Calculated properties

compound  symmetry  case  method  remark  result
thortveitite-type dimagnesium diphosphate  -  interstitial O (O_i)  DD-RSH-CAM  -  (+/2+) charge transition level above the VBM 1.91 eV; (+/2+) charge transition level below the CBM 8.21 eV; (0/+) charge transition level above the VBM 2.73 eV; (0/+) charge transition level below the CBM 7.38 eV; (2-/0) charge transition level above the VBM 4.64 eV; (2-/0) charge transition level below the CBM 5.48 eV
Hf2(CN2)N2  P-3m1, trigonal  interstitial N (N_i)  DD-RSH-CAM  further charges may be stable  (2+/3+) charge transition level above the VBM 0.98 eV; (2+/3+) charge transition level below the CBM 3.01 eV; (+/2+) charge transition level above the VBM 0.99 eV; (+/2+) charge transition level below the CBM 3.00 eV; (0/+) charge transition level above the VBM 1.49 eV; (0/+) charge transition level below the CBM 2.49 eV